Computed values

When polar o-HfO2 co-doped on the cation sublattice with Sc (3.12%) and P (3.12%) (stress-free boundary conditions, one quasirandom Hf30ScPO64 simulation cell, whole-cell polarization switching that swaps polar and spacer layers) is calculated with HSE06 on r2SCAN+rVV10 geometries (remark: another path to the same state is lower), the calculated band-gap energy (at the transition state) is 6.01 eV.